Computed values

crystal; space group; method; result
rhombohedral RaRh₄O₈; R3̄m; r2SCAN; "shortest Rh–O distance 2.00 Å; shortest Ra–O distance 2.80 Å"
tetragonal Sr₂Au₄In₃Al; P4̄m2; r2SCAN; "shortest Au–Al distance 2.70 Å; shortest Au–In distance 2.70 Å; shortest Sr–In distance 3.55 Å"
monoclinic Y₂Ir₂Ga; C2/c; r2SCAN; "plasma frequency ωp 2.29 eV; √⟨v_F²⟩ 2.46 ×10⁵ m/s; λ × ρ0 27.0 ×10⁻¹⁶ Ω m²; min. plasma freq. 1.56 eV; maximum Drude plasma frequency 2.88 eV; best-axis ρλ 18.2 ×10⁻¹⁶ Ω m²"
PbEuZr2O6; Imm2; r2SCAN; "me* along a 0.44 m_0; me*[001] 0.60 m_0; effective electron mass in the b direction 1.9 m_0"